r2SCAN meta-GGA gives Ag6Si2O7 (P2/c) (+1.5% uniaxial strain along [010]) a longest distance from Ag to its first shell of neighbours of 2.518 Å and a mean transverse strain of -0.408 %.

r2SCAN meta-GGA gives W2CoAg (Pmm2) a longest distance from Ag to its first shell of neighbours of 2.869 Å.

r2SCAN meta-GGA gives PbAg2GeO4 (I222) (at 12 GPa) a longest distance from Ag to its first shell of neighbours of 2.252 Å and a change in volume of -9.775 %.

r2SCAN meta-GGA predicts that Ag2O3 (Fdd2) ((100)-plane biaxial strain: -2%) has a longest distance from Ag to its first shell of neighbours of 2.047 Å and a strain normal to the (100) plane of 1.556 %.

r2SCAN meta-GGA predicts that Ag7Pb3 (C2/m) (at p = 5 GPa) has a longest distance from Ag to its first shell of neighbours of 3.195 Å and a change in volume of -5.844 %.

r2SCAN meta-GGA predicts that Au8Ag3 (C2/m) ((001)-plane biaxial strain: +3%) has a longest distance from Ag to its first shell of neighbours of 2.999 Å and a strain normal to the (001) plane of -4.391 %.

r2SCAN meta-GGA gives Ni3AgSb2Bi (Cm) (uniaxial [001] strain of +0.75%) a longest distance from Ag to its first shell of neighbours of 3.357 Å and a mean transverse strain of -0.277 %.

HSE06 hybrid DFT gives Ag2In2STe3 (C2) (at p = 3 GPa) a longest distance from Ag to its first shell of neighbours of 2.780 Å and a change in volume of -6.022 %.

r2SCAN meta-GGA gives Mg4La2AuAg (Amm2) ((010)-plane biaxial strain: +2.4%) a longest distance from Ag to its first shell of neighbours of 3.254 Å and a strain normal to the (010) plane of -2.998 %.

r2SCAN meta-GGA predicts that AgCu2S2O10 (C2/m) (at 5 GPa) (remark: doubtful: a label or description may not fit the structure that was computed) has a longest distance from Ag to its first shell of neighbours of 2.185 Å.

r2SCAN meta-GGA gives W2Co3Ag3 (Amm2) a longest distance from Ag to its first shell of neighbours of 2.962 Å.

r2SCAN meta-GGA gives Ag2Cu4Pt (Imm2) (+2.4% uniaxial strain along [100]) a longest distance from Ag to its first shell of neighbours of 3.000 Å and a mean transverse strain of -1.001 %.